crystal, space group, theory, Eg^dir (evGW₀) [eV]
monoclinic TiW2O8, "C2/c, no. 15", evGW0 from r2SCAN, 4.42